Simulation summary

[rVV10] C18H12Br4 (space group #2) (remark: doubtful): conduction-band effective mass = 0.62 m0
[PBEsol] zinc pyrophosphate (space group #14): modulus of rigidity (Hill average) = 48.03 GPa, polycrystalline Young's modulus (Hill) = 126.8 GPa, frequency of the highest optical mode at Γ in the computed cell = 1201 cm-1, Hill-averaged Poisson ratio = 0.320, speed of sound (longitudinal, polycrystalline) = 6.583 km/s, transverse wave speed cT in a polycrystalline solid = 3.386 km/s
[LDA] Fe3Ni5 (space group #123), at 6 GPa: electronic DOS in a window of about ±0.2 eV centered on the Fermi energy = 0.832 states/eV per atom, spin polarization P close to the Fermi level = -42.76 %, largest atomic spin magnetic moment = 2.483 μB
[r2SCAN] InGa3BBi5 (space group #160), on the lattice of InGa3BSb5: average nearest-neighbour interatomic distance = 2.577 Å, mean first-shell distance at the Bi site = 2.634 Å
[BEEF-vdW] Sr2SBr2 (space group #166): c13 = 8.09 GPa, c33 = 19.72 GPa, c44 = 4.01 GPa, Hill-averaged Poisson ratio = 0.287
[r2SCAN+rVV10] CSe2 (space group Pnma): conduction-band effective mass = 1.40 m0
[r2SCAN] Li6PO5I (space group F-43m): conduction-band effective mass = 0.52 m0
[r2SCAN] SrNi2P2 (space group #139): formation energy = -0.87 eV per atom